A (112̄0)-oriented surface of rhombohedral Pb₃CdTe₄ (R3̄m, no. 166) (d_slab = 9.0 Å) was studied in MACE-MPA-0 (machine-learned potential), where its γ_surf equals 0.13 J m⁻². Within DFT (PBEsol), hexagonal IrCo₂Ni (P6̄m2, no. 187) is found to have a bulk modulus of 256 GPa. Substitutional silver on the bismuth site (3-fold site) in laitakarite (Bi₄Se₃) (1/16 substitution) was studied in r²SCAN+rVV10+SOC (remark: doubtful: it includes the strain energy of another functional's geometry), where its energy of substitution equals 1.17 eV. Within DFT (PBEsol), Ag2CuAlTe4 (C2) is found to have an average volume per atom of 28.4 A^3/atom. A (101)-oriented surface of tetragonal ordered TiIn₀.₈Al₀.₂ (P4/mmm, no. 123) (d_slab = 5.8 Å) was studied in PET-OMAD-S (machine-learned potential), where its γ_surf equals 1.68 J m⁻². Within r²SCAN+D3(BJ), tetragonal LaYMg₆ (P4/mmm, no. 123) is found to have a near-Fermi-level density of states (DOS, window half-width ≈ 0.4 eV) of 0.435 states/eV per atom. Within DFT (PBEsol), tetragonal ScAlAs₂S₈ (P4̄, no. 81) is found to have a conduction-band effective mass of 0.64 m₀. A (010)-oriented surface of monoclinic Sr₂AgAl (P2₁/m, no. 11) (d_slab = 11.6 Å) was studied in HSE12s, where its near-Fermi-level density of states (DOS, window half-width ≈ 0.2 eV) equals 0.542 states/eV per atom.